{"compound": "Lu3O", "space_group": "P63/mcm", "system": "+1.6% biaxial strain in the (10-10) plane", "method": "MS-B86bl", "D(E) averaged from about 0.2 eV below to about 0.2 eV above EF [states/eV per atom]": 0.882}
{"compound": "rock-salt UAs", "method": "mTASK", "D(E) averaged from about 0.2 eV below to about 0.2 eV above EF [states/eV per atom]": 2.120, "average electron speed at the Fermi level [10⁵ m/s]": 1.193, "spin polarization near EF [%]": 89.91, "maximum atom-resolved spin moment [μB]": 2.514, "experiment": "ordered moment 2.2 μB (NaCl type, for U, low-temperature f1A magnetic phase, neutron diffraction)"}